First-principles data

- Ba$_{2}$Zn$_{2}$AsSbF$_{2}$ (P4mm), under uniaxial strain of -1% in the [100] direction: r²SCAN lattice constant c 9.761 Å, density 5.849 g/cm³, mean distance to the nearest neighbour 2.634 Å, shortest distance from F to its first shell of neighbours 2.628 Å, longest distance from F to its first shell of neighbours 2.657 Å, mean transverse strain 0.282 %
- TeAsCl (P6$_{3}$mc), under uniaxial strain of +2.4% in the [1$\bar{1}$00] direction: PET-MAD-S 1.6+D3(BJ) (machine-learned potential) (remark: without LO-TO splitting) highest zone-center phonon frequency 268 cm⁻¹
- Li$_{2}$Ca$_{2}$Br$_{3}$Cl$_{3}$ (P1): optB88-vdW volume 26 Å³ per atom
- CsGaSe$_{2}$ (C2/c): r²SCAN static dielectric constant 8
- MgRh$_{2}$AgB (P4/mmm): PBEsol+DMFT largest lasting moment of a d shell in the paramagnet 0.011 μB, largest instantaneous moment of a d shell 1.125 μB, mass enhancement of the quasiparticles 1.082
- Ag$_{2}$CdVTe$_{4}$ (I$\bar{4}$2m): N12 net magnetic moment 0.1 μB per atom
- MnCN$_{2}$ (R$\bar{3}$m): HSE06+BSE binding energy of the lowest direct exciton 0.495 eV, energy of the lowest bright exciton 3.462 eV, refractive index at 589 nm with excitons 2.290
- Zr$_{3}$IrGa$_{5}$ (P$\bar{6}$2m): r2SCAN+SOC density of states within about 0.2 eV of the Fermi level 0.366 states/eV per atom